{"formula": "Pd adatom at a close-packed V(110) step", "xc": "transition-state theory on r2SCAN+rVV10 with PBEsol's prefactor", "remark": "this method missed its lab check on barriers", "step-edge diffusion hop rate per path along the lower side of the step at 25 °C [s⁻¹]": 1e+06, "step-edge diffusion hop rate per path along the lower side of the step at 100 °C [s⁻¹]": 1.9e+07, "step-edge diffusion hop rate per path along the lower side of the step at 250 °C [s⁻¹]": 5.2e+08, "step-edge diffusion hop rate per path along the lower side of the step at 400 °C [s⁻¹]": 3.3e+09}
{"formula": "a single Ru adatom at an A step (with a square microfacet), with Co in every third site of its edge, of Ru(0001)", "xc": "transition-state theory on RPBE with PBEsol's prefactor", "remark": "the same calculation in r2SCAN+rVV10 missed its lab check on barriers; functionals disagree on its spin; the added element's arrangement is assumed", "step-edge diffusion hop rate per path along the lower side of the step at 25 °C [s⁻¹]": 4.9e-09, "step-edge diffusion hop rate per path along the lower side of the step at 100 °C [s⁻¹]": 8.8e-05, "step-edge diffusion hop rate per path along the lower side of the step at 250 °C [s⁻¹]": 6.2, "step-edge diffusion hop rate per path along the lower side of the step at 400 °C [s⁻¹]": 3000}
{"formula": "isolated Mn adatom at the A-type step (square microfacet) of Ni(111)", "xc": "transition-state theory on r2SCAN+rVV10 with RPBE's prefactor", "remark": "this method missed its lab check on barriers", "step-edge diffusion hop rate per path along the lower side of the step at 25 °C [s⁻¹]": 3.6e+08, "step-edge diffusion hop rate per path along the lower side of the step at 100 °C [s⁻¹]": 2.2e+09, "step-edge diffusion hop rate per path along the lower side of the step at 250 °C [s⁻¹]": 1.8e+10, "step-edge diffusion hop rate per path along the lower side of the step at 400 °C [s⁻¹]": 5.7e+10}
{"formula": "isolated Nb adatom at the A-type step (square microfacet) of Cu(111)", "xc": "transition-state theory on RPBE with r2SCAN+rVV10's prefactor", "remark": "the same calculation in r2SCAN+rVV10 missed its lab check on barriers; the adatom is metastable, as it's lower once it enters or rearranges the surface", "step-edge diffusion hop rate per path along the lower side of the step at 25 °C [s⁻¹]": 6.2e+07, "step-edge diffusion hop rate per path along the lower side of the step at 100 °C [s⁻¹]": 5.2e+08, "step-edge diffusion hop rate per path along the lower side of the step at 250 °C [s⁻¹]": 6e+09, "step-edge diffusion hop rate per path along the lower side of the step at 400 °C [s⁻¹]": 2.3e+10}